Simulation summary

AgAu5Si(001) (No. 123) / RPA, on RPBE's structures / adsorption energy of CO in the RPA: 0.21 eV
RuOs(0001) (No. 187) / RPA, on RPBE's structures / adsorption energy of CO in the RPA: -1.63 eV
Sc2Ti3Si4(100) (No. 14) / RPA, on RPBE's structures / adsorption energy of CO in the RPA: -1.55 eV
Sr2AgZn(001) (No. 38) / RPA, on RPBE's structures / adsorption energy of CO in the RPA: -0.31 eV
Pr3Ni4Ga2(001) (No. 12) / RPA, on RPBE's structures / adsorption energy of CO in the RPA: -1.41 eV
BaPdGe2(001) (No. 59) / RPA, on RPBE's structures / adsorption energy of CO in the RPA: -0.25 eV
chalcopyrite CdSnP2 (I-42d), (110) surface, sites: 1 / RPA, on RPBE's structures / adsorption energy of CO in the RPA: -0.16 eV
Ta2NbRh3(100) (No. 51) / RPA, on RPBE's structures / adsorption energy of CO in the RPA: -1.92 eV